Simulation summary

BiPS2I2 (Pm) by r2SCAN+D3(BJ) (remark: without LO-TO splitting) -> top zone-centre optical mode 438 cm-1
Zr2Nb2CoIrSi4 (C222) by DFT-r2SCAN -> lowest Γ-point phonon frequency excluding acoustic modes (imaginary reported as negative) 59.35 cm-1
Fr2Rb3KH6 (Cm) by DFT-HSE06 -> calculated band-gap energy 3.30 eV
AgBrCl (P2_1/m) by vdW-DF-C09 -> DOS near EF (about ±0.2 eV) 0.794 states/eV per atom, Voigt–Reuss–Hill shear modulus 7.93 GPa, Young's modulus (Voigt–Reuss–Hill average) 21.55 GPa, Hill-averaged Poisson ratio 0.359
Cu2HgSnSTe3 (Cm), at 1.5 GPa by DFT-HSE06 (remark: doubtful) -> calculated band-gap energy 0.51 eV
Zn3CdO2SeS (P1) by DFT-HSE06 -> calculated band-gap energy 1.81 eV
CsMg4PAs2 (P4/mmm), +2% biaxial strain in the (100) plane, other dimensions held by MACE-MPA-0 (machine-learned potential) (remark: without LO-TO splitting) -> top zone-centre optical mode 278 cm-1
Ta2Au3 (Fmmm) by DFT-HSE06 -> calculated band-gap energy 0.00 eV